Simulation summary

W₃MoTe₄Se₄ (space group P3m1) | r²SCAN+rVV10 | mean Bader basin volume (W): 15.8 Å³ | mean Bader basin volume (Mo): 14.4 Å³ | mean Bader basin volume (Te): 28.5 Å³ | mean Bader basin volume (Se): 25.2 Å³
CaCuCrTe₃ (space group P2₁/m) | r²SCAN+rVV10 | mean Bader basin volume (Ca): 14.6 Å³ | mean Bader basin volume (Cu): 14.4 Å³ | mean Bader basin volume (Cr): 12.3 Å³ | mean Bader basin volume (Te): 36.2 Å³
Zr₂Pt₉Sb (space group P4/mmm) | DFT-r2SCAN | mean Bader basin volume (Zr): 11.4 Å³ | mean Bader basin volume (Pt): 17.6 Å³ | mean Bader basin volume (Sb): 15.9 Å³
NaTl₄Cl₅ (space group C2/m) | r²SCAN+rVV10 | mean Bader basin volume (Na): 9.4 Å³ | mean Bader basin volume (Tl): 31.3 Å³ | mean Bader basin volume (Cl): 32.2 Å³
Au₃GaSn₂ (space group I4/mmm) | DFT-r2SCAN | mean Bader basin volume (Au): 25.3 Å³ | mean Bader basin volume (Ga): 15.6 Å³ | mean Bader basin volume (Sn): 20.0 Å³
CsAuTl (space group P2₁/c) | DFT-r2SCAN | mean Bader basin volume (Cs): 40.2 Å³ | mean Bader basin volume (Au): 37.1 Å³ | mean Bader basin volume (Tl): 35.5 Å³
TmPO4 (space group I41/amd) | DFT-r2SCAN | mean Bader basin volume (Tm): 11.5 Å³ | mean Bader basin volume (P): 2.7 Å³ | mean Bader basin volume (O): 13.7 Å³
C₂₀H₁₄SSe (space group P1̄) | r²SCAN+rVV10 | mean Bader basin volume (C): 10.7 Å³ | mean Bader basin volume (H): 6.7 Å³ | mean Bader basin volume (Se): 30.4 Å³ | mean Bader basin volume (S): 27.4 Å³
La₂Rh₂Zn (space group P4/mbm) | DFT-r2SCAN | mean Bader basin volume (La): 21.5 Å³ | mean Bader basin volume (Rh): 23.3 Å³ | mean Bader basin volume (Zn): 21.3 Å³
NaHg₂ (space group P6/mmm) | DFT-r2SCAN | mean Bader basin volume (Na): 10.1 Å³ | mean Bader basin volume (Hg): 31.4 Å³
PtF4 (space group Cmce) | r²SCAN+rVV10 | mean Bader basin volume (Pt): 12.0 Å³ | mean Bader basin volume (F): 11.6 Å³
Sr₂Ir₄Ga₃Sn (space group P4̄m2) | DFT-r2SCAN | mean Bader basin volume (Sr): 17.5 Å³ | mean Bader basin volume (Ir): 25.3 Å³ | mean Bader basin volume (Ga): 14.4 Å³ | mean Bader basin volume (Sn): 18.9 Å³
AgSnSbTe₃ (space group P2₁/m) | r²SCAN+rVV10 | mean Bader basin volume (Ag): 20.1 Å³ | mean Bader basin volume (Sn): 26.2 Å³ | mean Bader basin volume (Sb): 25.4 Å³ | mean Bader basin volume (Te): 36.2 Å³
Ca4AuBiO (space group I4mm) | r²SCAN+rVV10 | mean Bader basin volume (Ca): 14.7 Å³ | mean Bader basin volume (Au): 45.7 Å³ | mean Bader basin volume (Bi): 54.0 Å³ | mean Bader basin volume (O): 16.4 Å³
Sc6Si2SbSe3 (space group C2/m) | DFT-r2SCAN | mean Bader basin volume (Sc): 11.6 Å³ | mean Bader basin volume (Si): 30.8 Å³ | mean Bader basin volume (Sb): 35.0 Å³ | mean Bader basin volume (Se): 30.5 Å³
AuSbSe (space group Cm) | r²SCAN+rVV10 | mean Bader basin volume (Au): 23.8 Å³ | mean Bader basin volume (Sb): 24.3 Å³ | mean Bader basin volume (Se): 25.0 Å³
C26H16N4O4 (space group P-1) | r²SCAN+rVV10 | mean Bader basin volume (C): 8.9 Å³ | mean Bader basin volume (H): 6.2 Å³ | mean Bader basin volume (O): 17.2 Å³ | mean Bader basin volume (N): 13.8 Å³
Zr₃TiSn₂ (space group Ibam) | DFT-r2SCAN | mean Bader basin volume (Zr): 18.3 Å³ | mean Bader basin volume (Ti): 15.0 Å³ | mean Bader basin volume (Sn): 31.4 Å³
TlCaAsCl₆ (space group P312) | r²SCAN+rVV10 | mean Bader basin volume (Tl): 32.5 Å³ | mean Bader basin volume (Ca): 13.2 Å³ | mean Bader basin volume (As): 14.0 Å³ | mean Bader basin volume (Cl): 33.5 Å³
Na₃Sb₃O₆(AsO₄)₂ (space group P2₁/c) | DFT-r2SCAN | mean Bader basin volume (Na): 8.9 Å³ | mean Bader basin volume (Sb): 8.8 Å³ | mean Bader basin volume (As): 7.8 Å³ | mean Bader basin volume (O): 15.2 Å³
Tl₃Np₂PuSe₆ (space group C2/m) | r²SCAN+rVV10 | mean Bader basin volume (Tl): 31.3 Å³ | mean Bader basin volume (Np): 22.2 Å³ | mean Bader basin volume (Pu): 21.8 Å³ | mean Bader basin volume (Se): 33.3 Å³
SrY₂PdO₆ (space group P2₁/c) | DFT-r2SCAN | mean Bader basin volume (Y): 13.1 Å³ | mean Bader basin volume (Sr): 16.3 Å³ | mean Bader basin volume (Pd): 11.1 Å³ | mean Bader basin volume (O): 13.8 Å³
C₁₀H₈Cl₂HgN₂S₂ (space group C2/c) | r²SCAN+rVV10 | mean Bader basin volume (N): 14.2 Å³ | mean Bader basin volume (H): 6.6 Å³ | mean Bader basin volume (Hg): 22.1 Å³ | mean Bader basin volume (C): 10.1 Å³ | mean Bader basin volume (S): 24.4 Å³ | mean Bader basin volume (Cl): 34.4 Å³
CeCdTl (space group P63/mmc) | DFT-r2SCAN | mean Bader basin volume (Ce): 24.6 Å³ | mean Bader basin volume (Cd): 25.4 Å³ | mean Bader basin volume (Tl): 31.9 Å³
RbTlCuI₃ (space group Cmcm) | r²SCAN+rVV10 | mean Bader basin volume (Rb): 30.0 Å³ | mean Bader basin volume (Tl): 32.7 Å³ | mean Bader basin volume (Cu): 17.3 Å³ | mean Bader basin volume (I): 49.7 Å³
Y₄Sb₂Te (space group I4̄2d) | r²SCAN+rVV10 | mean Bader basin volume (Y): 18.1 Å³ | mean Bader basin volume (Sb): 40.2 Å³ | mean Bader basin volume (Te): 38.6 Å³
GaNbS₂ (space group P6̄m2) | DFT-r2SCAN | mean Bader basin volume (Ga): 19.3 Å³ | mean Bader basin volume (Nb): 13.3 Å³ | mean Bader basin volume (S): 20.7 Å³
SmNbO₄ (space group C2/c) | DFT-r2SCAN | mean Bader basin volume (Sm): 14.5 Å³ | mean Bader basin volume (Nb): 9.7 Å³ | mean Bader basin volume (O): 13.3 Å³
HfTa2Nb (space group Immm) | DFT-r2SCAN | mean Bader basin volume (Hf): 16.1 Å³ | mean Bader basin volume (Ta): 20.4 Å³ | mean Bader basin volume (Nb): 18.8 Å³
La5AuIn2 (space group Pbam) | DFT-r2SCAN | mean Bader basin volume (La): 27.9 Å³ | mean Bader basin volume (Au): 36.1 Å³ | mean Bader basin volume (In): 40.6 Å³
Na₃GdI₃Br₃ (space group R3) | r²SCAN+rVV10 | mean Bader basin volume (Na): 9.9 Å³ | mean Bader basin volume (Gd): 17.8 Å³ | mean Bader basin volume (I): 52.2 Å³ | mean Bader basin volume (Br): 43.7 Å³
CrSe2 (space group P-3m1) | r²SCAN+rVV10 | mean Bader basin volume (Cr): 10.1 Å³ | mean Bader basin volume (Se): 25.3 Å³